Computed values

Calculations on ordered ZnSe$_{0.5}$S$_{0.5}$ (P$\bar{4}$m2) (start: r²SCAN) with GW (G0W0@r2SCAN) yield a calculated band gap of 3.14 eV.
Calculations on PtS (P4$_{2}$/mmc) with r2SCANh yield a calculated band gap of 1.54 eV. Experiment gives it an optical gap of 0.8 eV (300 K, direct).
With hybrid DFT (HSE06), we obtain for Ba$_{3}$ZrNb$_{2}$O$_{9}$ (P6$_{3}$/mmc) a calculated band gap of 1.40 eV.
Calculations on orthorhombic LaYO$_{3}$ with DD-r2SCANH with spin-orbit coupling yield a calculated band gap of 7.32 eV.
With hybrid DFT (HSE06), we obtain for Sb$_{2}$S (Pmmn) a calculated band gap of 0.00 eV.
With DD-RSH-CAM with spin-orbit coupling, we obtain for SrAlSiN$_{3}$ (Pmn2$_{1}$) a calculated band gap of 5.36 eV.
Calculations on Ce$_{3}$Zr$_{5}$O$_{16}$ (C222) with r2SCANh yield a calculated band gap of 3.08 eV.
Calculations on NiAsO4 (I41md) with DFT (r2SCAN) yield a calculated band gap of 0.00 eV.
With DFT (r2SCAN), we obtain for MnIr$_{4}$Ga$_{3}$ (Pmmm) a calculated band gap of 0.00 eV.
Calculations on Y$_{4}$BiIn$_{3}$(AsO$_{4}$)$_{8}$ (I$\bar{4}$2m) with DD-RSH-CAM with spin-orbit coupling yield a calculated band gap of 5.44 eV.
With hybrid DFT (HSE06), we obtain for Cd$_{3}$In$_{2}$Se$_{6}$ (R3) a calculated band gap of 1.67 eV.
Calculations on Ga$_{4}$SnO$_{8}$ (C2/m) with hybrid DFT (HSE06) yield a calculated band gap of 4.00 eV.